Simulation summary

compound	space group	system	functional	remark	result
triclinic C12H7O3F	P-1	-	HSE06+D3	-	formation enthalpy -0.30 eV/atom
orthorhombic Ti2ZnGa3(130) surface	Cmmm	-	DFT (r2SCAN)	-	E_vac − EF 4.29 eV
orthorhombic ScNbSi	Pnma	double counting: fixed, bands: r2scan, kelvin: 600	r2SCAN+DMFT at 600 K with a fixed double counting, paramagnetic	-	DMFT bandgap Eg in the PM phase 0.0 eV; ratio of the DMFT effective mass to the band mass 1.05; Sommerfeld coefficient γ per formula unit from DMFT 9.0 mJ/(mol K²); maximum single-axis long-lived local moment of the paramagnetic phase from DMFT 0.13 μ_B; largest equal-time local moment along one axis in DMFT 1.73 μ_B
Mg2GeO4	Fd-3m	-	derived from the RPA on formation and cohesion (on r2SCAN's orbitals)	-	random-phase approximation (RPA) formation energy E_f normalized per O atom -4.64 eV
triclinic Rb2SnO2	P-1	-	an optimally tuned hybrid (PBE-based, with a spin-orbit correction)	-	offset of the lowest direct gap above the band gap, calculated with the optimally tuned hybrid 0.00 eV
ZnAl2GeN4	I-42m	(102) surface	DFT (r2SCAN)	-	VBM depth below vacuum 5.34 eV
Zn2(BO3)(OH)	P21	-	r2SCAN+rVV10	-	net magnetic moment μ 0.00 μB/atom
hexagonal Re2C	P6_3/mmc	-	the RPA on formation and cohesion (on r2SCAN's orbitals)	-	RPA cohesive energy 7.71 eV/atom; formation energy in the random phase approximation -0.101 eV/atom
Ca2Rh5B4	Fmmm	-	DFT (r2SCAN)	-	shear modulus 89 GPa; tensile modulus 228 GPa
Sr2Mg2P3	C2/m	-	DFT (r2SCAN)	-	crystal density 3.12 g/cm3; formation energy ΔEcp relative to the most competing phases 32 meV per atom; cohesive energy (E_coh) 3.60 eV/atom
cubic Cd2TiO4	Fd-3m	-	DFT (r2SCAN)	-	net magnetic moment μ 0.00 μB/atom
monoclinic KBi5S8(20-1) surface	C2/m	-	DFT (r2SCAN)	may be polar	surface energy γ 0.25 J m-2